DFT results

DFT-r2SCAN gives α-SmB3O6 a rms displacement at 298 K (O, a) of 0.090 Å, a rms displacement at 298 K (O, b) of 0.084 Å and a rms displacement at 298 K (O, c) of 0.097 Å.
r2SCAN+U gives RuNiBa2O6 (R-3m) a rms displacement at 298 K (Ba, c) of 0.095 Å, a rms displacement at 298 K (Ba, perpendicular to c) of 0.085 Å, a rms displacement at 298 K (Ni, c) of 0.066 Å, a rms displacement at 298 K (Ni, perpendicular to c) of 0.071 Å, a rms displacement at 298 K (Ru, c) of 0.061 Å and a rms displacement at 298 K (Ru, perpendicular to c) of 0.064 Å.